Calculations on a PdAuSn8(010) slab (space group C222, no. 21) (17.7 Å film) with r2SCAN meta-GGA (remark: doubtful: it includes the strain energy of another functional's geometry) yield a specific surface energy of 0.37 J m-2.
With rev-vdW-DF2, we obtain for a Ta3CN2(010) slab (space group Amm2, no. 38) (9.1 Å film) (remark: doubtful: it includes the strain energy of another functional's geometry) a specific surface energy of 3.62 J m-2.
With r2SCAN meta-GGA, we obtain for a ZrTiSi2(010) slab (space group Pmn2_1, no. 31) (13.5 Å film) a specific surface energy of 2.54 J m-2.
With DFT (PBE), we obtain for a PdAu(11-20) slab (space group R-3m, no. 166) (8.6 Å film) a specific surface energy of 1.28 J m-2.
Calculations on a HfTiRuCu(110) slab (space group P4mm, no. 99) (8.8 Å film) with SevenNet-l3i5 (machine-learned potential) yield a specific surface energy of 1.46 J m-2.
Calculations on a BeSiP2(11-20) slab (space group R3m, no. 160) (7.2 Å film) with r²SCAN+D3(BJ) (remark: doubtful: it includes the strain energy of another functional's geometry) yield a specific surface energy of 1.21 J m-2.
Calculations on a dhcp palladium(10-10) slab (4.7 Å film) with rSCAN (remark: doubtful: it includes the strain energy of another functional's geometry) yield a specific surface energy of 1.53 J m-2. Experimentally, Pd (fcc, Fm-3m) has a mean surface energy of 2.1 J/m².
Calculations on the (100) surface of CaBeTiPb2 (space group P4/nmm) (6.7 Å film) with SevenNet-0 (machine-learned potential) yield a specific surface energy of 0.55 J m-2.
Calculations on a rock salt magnesium oxide(110) slab (6.0 Å film) with DFT-LDA (remark: doubtful: it includes the strain energy of another functional's geometry) yield a specific surface energy of 2.47 J m-2. In experiments on MgO (Fm-3m), the mean surface energy is 1 J/m² (298 K, in vacuum or inert gas).
Calculations on a (10-10) slab of HfN (hafnium nitride) (space group P6_3/mmc, no. 194) (10.8 Å film) with DFT (PBE) (remark: doubtful: it includes the strain energy of another functional's geometry) yield a specific surface energy of 2.22 J m-2.
With PBE+D4, we obtain for a Ca4P2O(100) slab (space group I4/mmm, no. 139) (6.7 Å film) (remark: doubtful: it includes the strain energy of another functional's geometry) a specific surface energy of 1.04 J m-2.
Calculations on the (100) surface of GaAl4As5 (space group I-4) (4.5 Å film) with MACE-MPA-0+D3(BJ) (machine-learned potential) yield a specific surface energy of 1.33 J m-2.
Calculations on a CuPt-ordered InGaAs2(11-20) slab (space group R3m, no. 160) (6.2 Å film) with DFT (PBE) (remark: doubtful: it includes the strain energy of another functional's geometry) yield a specific surface energy of 0.48 J m-2.
With DFT (PBE), we obtain for the (110) surface of L10 PtNi (space group P4/mmm) (5.7 Å film) (remark: doubtful: it includes the strain energy of another functional's geometry) a specific surface energy of 2.34 J m-2.
Calculations on a TiReFeCo(110) slab (space group P4mm, no. 99) (8.3 Å film) with DFT (PBEsol) (remark: doubtful: it includes the strain energy of another functional's geometry) yield a specific surface energy of 2.54 J m-2.
Calculations on a TaWC(11-20) slab (space group P3m1, no. 156) (7.7 Å film) with r²SCAN+rVV10 yield a specific surface energy of 4.00 J m-2.